gas-phase reaction TaCl4(NHEt) → TaCl4(NH2) + C2H4
functional: ωB97M-V//PBE0-D3(BJ) in PySCF
remark: not checked against measurements
activation enthalpy at 298 K (one step): 273.9 kJ/mol

the gas-phase reaction Cd(NEt2)2 → CdH(NEt2) + EtN=CHMe
functional: r²SCAN-D4//PBE0-D3(BJ)
remark: not checked against measurements
activation enthalpy at 298 K (one step): 161.5 kJ/mol

gas-phase ligand exchange Pt(MeCp)(CH3)3 + BH3 → PtH(MeCp)(CH3)2 + BH2CH3
functional: ωB97M-V//ωB97X-D3(BJ)
remark: not checked against measurements
activation enthalpy at 298 K (from separated reactants, singlet path): 63.1 kJ/mol

gas-phase reaction Al(CH3)3 + cyclo[NHSiH2NHSiH2] → Al(cyclo[NSiH2NHSiH2])(CH3)2 + CH4, second reactant: a molecular model of a silazane ring of two Si; surface modeled: silicon nitride
functional: PBE0-D3(BJ)//ωB97X-D3(BJ)
remark: not checked against measurements; a structure keeps a stray imaginary mode
activation enthalpy at 298 K (from separated reactants, singlet path): -9.8 kJ/mol

the gas-phase abstraction MoCl4 + SiH3 → MoCl3 + SiH3Cl
functional: PW6B95-D3(BJ)//ωB97X-D3(BJ)
remark: the same calculation in ωB97M-V missed its lab check on activation energies
activation enthalpy at 298 K (from separated reactants, quartet path): -50.5 kJ/mol

gas-phase abstraction Ir(acac)(CO)2 + NH2 → Ir(CH3C(O)CHC(CH2)O)(CO)2 + NH3, acac: acetylacetonate
functional: ωB97M-V//ωB97X-D3(BJ)
remark: this method missed its lab check on activation energies
activation enthalpy at 298 K (from separated reactants, doublet path): 28.1 kJ/mol

oxidative addition reaction Ru(CO)4 + CH3CH2I → Ru(C2H5)I(CO)4 in the gas phase
functional: PBE0-D3(BJ)//ωB97X-D3(BJ)
remark: the same calculation in ωB97M-V missed its lab check on activation energies; backside and radical paths weren't searched
activation enthalpy at 298 K (from separated reactants, singlet path): 47.6 kJ/mol

the gas-phase reaction Ti(NHtBu)(NMe2)3 → Ti(NH2)(NMe2)3 + Me2C=CH2
functional: ωB97M-V//PBE0-D3(BJ)
remark: not checked against measurements
activation enthalpy at 298 K (one step): 286.0 kJ/mol
Gibbs energy of activation at 298 K and 1 bar (one step): 287 kJ/mol
Gibbs energy of activation at 500 K and 1 bar (one step): 288 kJ/mol
Gibbs energy of activation at 700 K and 1 bar (one step): 289 kJ/mol

gas-phase reaction Nb((CH3)3CN)(N(CH3)2)3 → NbH((CH3)3CN)(N(CH3)2)2 + CH3NCH2
functional: ωB97M(2)//PBE0-D3(BJ)
remark: the same calculation in ωB97M-V missed its lab check on main-group barriers; the saddle lies below the separated products
activation enthalpy at 298 K (one step): 171.2 kJ/mol

gas-phase reaction CoBr2 + SiH4 → CoHBr + SiH3Br
functional: CCSD(T)//PBE0-D3(BJ)
remark: not checked against measurements; the saddle lies below the separated products; oxidative addition wasn't searched
activation enthalpy at 298 K (one step, from separated reactants): 77.1 kJ/mol

gas-phase reaction SiHCl3 → SiCl2 + HCl
functional: rev-vdW-DF2//PBE0-D3(BJ)
remark: the same calculation in ωB97M-V missed its lab check on main-group barriers
activation enthalpy at 298 K (one step): 239.4 kJ/mol

gas-phase reaction Hf(MeCp)2(CH3)2 + cyclo[CH2SiH2CH2SiH2] → Hf(CH2SiH2CH2SiH2CH3)(MeCp)2(CH3), second reactant: a molecular model of a carbosilane ring of two Si; surface modeled: a low-k organosilicate
functional: PW6B95-D3(BJ)//ωB97X-D3(BJ)
remark: not checked against measurements; another of the model's groups binds in the highest saddle, which may lie too low
activation enthalpy at 298 K (from separated reactants, singlet path): 126.5 kJ/mol

gas-phase reaction SiH2Br2 → SiBr2 + H2
functional: RPBE//PBE0-D3(BJ)
remark: the same calculation in ωB97M-V missed its lab check on main-group barriers
activation enthalpy at 298 K (one step): 255.8 kJ/mol

the gas-phase protolysis TaF5 + CH3CH(CH3)OH → Ta(CH3CH(CH3)O)F4 + HF
functional: CCSD(T)//ωB97X-D3(BJ)
remark: the same calculation in ωB97M-V missed its lab check on activation energies; the saddle lies below the separated products; its basis overbinds saddles with such heavy atoms, so the barrier is probably too low
activation enthalpy at 298 K (from separated reactants, singlet path): -23.3 kJ/mol

gas-phase reaction AlMe2Cl + HF → AlMeFCl + CH4
functional: r²SCAN-D4//PBE0-D3(BJ)
remark: not checked against measurements; the reactants first form a complex; the barrier from the reactants' complex may be much higher
activation enthalpy at 298 K (one step, from separated reactants): -37.3 kJ/mol

the gas-phase reaction Al(tBu)3 + NH3 → Al(tBu)2(NH2) + isobutane
functional: ωB97M(2)//PBE0-D3(BJ)
remark: not checked against measurements; the barrier from the reactants' complex may be much higher
activation enthalpy at 298 K (one step, from separated reactants): 11.0 kJ/mol

gas-phase reaction PCl3 + NH3 → PCl2(NH2) + HCl
functional: ωB97M-V//PBE0-D3(BJ)
remark: not checked against measurements; the barrier from the reactants' complex may be much higher
activation enthalpy at 298 K (one step, from separated reactants): 37.4 kJ/mol
Gibbs energy of activation at 298 K and 1 bar (one step, from separated reactants): 81 kJ/mol
Gibbs energy of activation at 500 K and 1 bar (one step, from separated reactants): 111 kJ/mol
Gibbs energy of activation at 700 K and 1 bar (one step, from separated reactants): 141 kJ/mol

gas-phase reaction V(NtBu)(NMe2)3 → V(NtBu)H(NMe2)2 + MeN=CH2
functional: ωB97M(2)//PBE0-D3(BJ)
remark: not checked against measurements
activation enthalpy at 298 K (one step): 180.0 kJ/mol

gas-phase reaction Si2H6 + H2O → SiH2(SiH3)(OH) + H2
functional: CCSD(T)//PBE0-D3(BJ)
remark: not checked against measurements; the barrier from the reactants' complex may be much higher
activation enthalpy at 298 K (one step, from separated reactants): 160.6 kJ/mol

gas-phase reaction MoHCl3(NCMe)2 → MoCl2(NCMe)2 + HCl, NCMe: acetonitrile
functional: ωB97M(2)//PBE0-D3(BJ)
remark: not checked against measurements; the products need a change of spin
activation enthalpy at 298 K (one step): 147.4 kJ/mol

gas-phase reaction Hdmap → CH3N(CH3)CH2CHCH2 + H2O, Hdmap: 1-dimethylamino-2-propanol
functional: rev-vdW-DF2//PBE0-D3(BJ)
remark: the same calculation in ωB97M-V missed its lab check on main-group barriers
activation enthalpy at 298 K (one step): 239.9 kJ/mol

gas-phase reaction Sb(OtBu)3 + NH3 → Sb(NH2)(OtBu)2 + tBuOH
functional: PBE0-D3(BJ)
remark: not checked against measurements; the barrier from the reactants' complex may be much higher
activation enthalpy at 298 K (one step, from separated reactants): 42.7 kJ/mol
activation entropy at 298 K and 1 bar (one step, from separated reactants): -157 J/(mol K)

gas-phase reaction Al(vinyl)3 → AlH(vinyl)2 + C2H2
functional: r²SCAN-D4//PBE0-D3(BJ)
remark: not checked against measurements; the saddle lies below the separated products
activation enthalpy at 298 K (one step): 185.6 kJ/mol

gas-phase reaction ZnCl(NMe2) → ZnHCl + MeN=CH2
functional: ωB97M(2)//PBE0-D3(BJ)
remark: not checked against measurements
activation enthalpy at 298 K (one step): 184.7 kJ/mol